At the DFT-PBE level, a thin film exposing the (101̄0) face of GaN (about 11 Å thick, with Al for the outermost Ga) shows an electron affinity of 3.8 eV.
At the DFT-PBE level, a (112̄0)-oriented NiTiSi₄ surface in R3̄m (5.5 Å film) (remark: doubtful: it includes the strain energy of another functional's geometry) shows a surface energy of 1.5 J/m².
At the MACE-MPA-0 (machine-learned potential) level, tellurium substituting for arsenic (site 3 of 4) in ordered GaAs₀.₈Sb₀.₂ in Cm (1 in 12) shows a substitution energy of 0.2 eV.
At the DFT-PBEsol level, the (001) surface of MnAu2 in I4/mmm (8.6 Å film) shows a magnetic moment of 1.5 μB per atom.